Computed values

Compound  Space group  System  Functional  Remark  Result
Hf3NiSi3  C2/m  -  r²SCAN  -  lattice constant a 9.725 Å; lattice constant b 3.804 Å; lattice constant c 12.79 Å
hexagonal K1 Sb1 Sr1  P6<sub>3</sub>/mmc, hexagonal  (10-10) surface plane, 5.0 Å film  SCAN+rVV10  doubtful: it includes the strain energy of another functional's geometry  surface energy 0.93 J/m²